Computed values

CdHgSSe in P3m1 was studied in PET-OMat-S (machine-learned potential), where its ΔEf equals -0.4 eV per atom. Al4N3P in Cm was studied in GAM, where its ΔEf equals -0.2 eV per atom. LuCdPO in R-3m, rhombohedral was studied in MACE-MPA-0 (machine-learned potential), where its ΔEf equals -1.8 eV per atom. AuAsTe4 in C2/m, monoclinic was studied in optB88-vdW (remark: doubtful: it includes the strain energy of another functional's geometry), where its ΔEf equals 0.0 eV per atom. Within MACE-MPA-0 (machine-learned potential), ScPt2Cd in I-4m2, tetragonal is found to have a ΔEf of -0.8 eV per atom. Within hybrid DFT (HSE06), AgAuSn2 in P4/mmm is found to have a ΔEf of 0.1 eV per atom. Within SevenNet-l3i5 (machine-learned potential), AgTlSnF6 in P312, trigonal is found to have a ΔEf of -2.1 eV per atom. Within r2SCAN-L, Ti2Si in I4/mcm, tetragonal is found to have a ΔEf of -0.6 eV per atom. Within r2SCAN+rVV10, MgGeS2 in P6_3mc, hexagonal is found to have a ΔEf of -0.8 eV per atom. BaCu2Al in P6_3/mmc, hexagonal was studied in hybrid DFT (HSE06), where its ΔEf equals -0.2 eV per atom. Within DFT (r2SCAN), MgCdTe2 in R3m is found to have a ΔEf of -0.8 eV per atom. Na2POF5 in Imm2, orthorhombic was studied in RPA@r2SCAN (remark: doubtful: it includes the strain energy of another functional's geometry), where its ΔEf equals -2.7 eV per atom. Mn3PtAs in P-4m2 was studied in DFT (r2SCAN), where its ΔEf equals -0.1 eV per atom. Within DFT (PBEsol), CaAcGaO4 in I4mm, tetragonal is found to have a ΔEf of -2.8 eV per atom. Within hybrid DFT (HSE06), TaNb2N3 in P6_3mc, hexagonal (remark: doubtful: it includes the strain energy of another functional's geometry) is found to have a ΔEf of -0.8 eV per atom. Within DFT (LDA), InAlPAs in P3m1 is found to have a ΔEf of -0.3 eV per atom. Within SevenNet-0 (machine-learned potential), BaSr2MgO in P4/mmm, tetragonal is found to have a ΔEf of -1.1 eV per atom. Within BEEF-vdW, Ta2NbRu2Cu in P4mm is found to have a ΔEf of -0.1 eV per atom. Within TM, ordered Cd0.25Hg0.75S in P-43m, cubic is found to have a ΔEf of -0.2 eV per atom. Within DFT (PBEsol), LuNbSe4 in C2/c, monoclinic is found to have a ΔEf of -1.0 eV per atom. K2NaLiTeSe in I2_12_12_1, orthorhombic was studied in DFT (r2SCAN), where its ΔEf equals -1.3 eV per atom. Within r2SCAN+rVV10, Fe5Ni3 in R32 is found to have a ΔEf of 0.0 eV per atom. K2Te in P4/nmm, tetragonal was studied in hybrid DFT (HSE06), where its ΔEf equals -1.1 eV per atom. Within DFT (r2SCAN), CsKScInCl6 in R3, rhombohedral is found to have a ΔEf of -2.1 eV per atom.